Computed values

| formula | case | theory | result |
|---|---|---|---|
| RuS | neutral S monovacancy (V_S) in a sheet, supercell of 36 atoms | HISS | density of states within about 0.4 eV of the Fermi level 0.215 states/eV per atom |
| Zr2ZnIn | (100) film, about 11 Å thick ({110} on the underlying tetragonal axes), with Ga for the outermost In | r²SCAN | work function 3.76 eV |